Simulation summary

Compound & Symmetry & System & Functional & Remark & ΔH$_f$ [eV/atom] & expt. \\
\hline
cubic CsGaO$_2$ & Fd-3m & - & DFT-LDA & doubtful: it includes the strain energy of another functional's geometry & -2.07 & - \\
monoclinic Rh$_{10}$SnGe$_5$ & Pm & - & DFT (PBEsol) & - & -0.49 & - \\
orthorhombic AgSn$_2$Se$_3$ & Immm & - & MS0 & doubtful: it includes the strain energy of another functional's geometry & -0.27 & - \\
tetragonal Ti$_5$ZnSi$_2$ & I4/mmm & - & RPA@r2SCAN & - & -0.28 & - \\
tetragonal Be$_2$CuGaTe$_4$ & I-42m & - & SevenNet-l3i5 (machine-learned potential) & - & -0.31 & - \\
rhombohedral PbCd$_6$S$_7$ & R3m & - & optB88-vdW & doubtful: it includes the strain energy of another functional's geometry & -0.74 & - \\
tetragonal ZrPd$_2$Si$_3$ & I4/mmm & - & optPBE-vdW & - & -0.51 & - \\
BiSeBr & P3m1 & - & rev-vdW-DF2 & - & -0.67 & - \\
orthorhombic Ru$_6$Al$_5$Ge & Cmmm & - & SCAN & doubtful: it includes the strain energy of another functional's geometry & -0.76 & - \\
tetragonal Hf$_5$Ru$_3$ & P4/mmm & - & HSE06 hybrid DFT & - & -0.69 & - \\
monoclinic Ti$_5$CrSn$_2$O & Cm & - & r2SCAN meta-GGA & - & -0.79 & - \\
1T-NbSe$_2$ & - & - & RPA@r2SCAN & - & -0.90 & - \\
tetragonal BaPbCu$_2$Se$_2$F$_2$ & P4mm & - & DFT (PBEsol) & - & -1.55 & - \\
tetragonal VCu$_8$ & I4/mmm & - & DFT (PBEsol) & - & 0.12 & - \\
tetragonal Mo$_2$N & P4$_2$/mnm & - & DFT (PBEsol) & - & -0.34 & Mo2N (phase not stated): formation enthalpy = -19.5 kcal/mol (298 K) \\
monoclinic Rb$_3$NbCO$_8$ & Cm & - & DFT (PBEsol) & - & -1.80 & - \\
monoclinic SrCF & C2/m & - & SCAN+rVV10 & doubtful: it includes the strain energy of another functional's geometry & -2.22 & - \\
rhombohedral Ba$_2$Au$_3$ & R-3m & - & vdW-DF & doubtful: it includes the strain energy of another functional's geometry & -0.83 & - \\
tetragonal Cs$_4$WO$_5$ & I4 & - & HSE06 hybrid DFT & - & -1.86 & - \\
triclinic MgSiAsP & P1 & ordering with P1 symmetry, 58% of pairs unlike & SCAN & - & -0.46 & - \\
trigonal SrY$_2$S$_3$ & P-3m1 & P-3m1 starting geometry (form 2) & PET-OMat-S (machine-learned potential) & - & -2.05 & - \\
tetragonal LiAgAlGaS$_4$ & I-4 & - & HSE06 hybrid DFT & - & -1.04 & - \\
Rb2CdPb & Cmcm & - & PET-MAD-S 1.6 (machine-learned potential) & - & -0.26 & - \\
tetragonal V$_5$Se$_2$ & I4/mmm & - & optPBE-vdW & - & -0.37 & - \\